Simulation summary

α-Al2O3 (space group R-3c), Y on Al's site next to Zn on Al's site, in its lowest form at each charge | HSE06 (remark: the supercell may bias an open shell's anisotropy; not checked against measurements) | change in formation energy at a hydrostatic volume change of -1.5% (charge 0) 433 meV | change in formation energy at a hydrostatic volume change of +1.5% (charge 0) -428 meV | change in formation energy at -2% biaxial strain in the (001) plane (charge 0) 1099 meV | change in formation energy at +2% biaxial strain in the (001) plane (charge 0) -1096 meV | change in formation energy at -1% strain under uniaxial stress along [100] in the most favourable orientation (charge 0) 161 meV | change in formation energy at +1% strain under uniaxial stress along [100] in the most favourable orientation (charge 0) -231 meV
monoclinic HfO2 (space group P21/c), Ba on Hf's site next to S on O's site, in its lowest form at each charge | HSE06 (remark: not checked against measurements) | change in formation energy at a hydrostatic volume change of -1.5% (charge 0) 380 meV | change in formation energy at a hydrostatic volume change of +1.5% (charge 0) -403 meV | change in formation energy at -2% biaxial strain in the (001) plane (charge 0) 971 meV | change in formation energy at +2% biaxial strain in the (001) plane (charge 0) -964 meV | change in formation energy at -1% strain under uniaxial stress along [100] (charge 0) 147 meV | change in formation energy at +1% strain under uniaxial stress along [100] (charge 0) -163 meV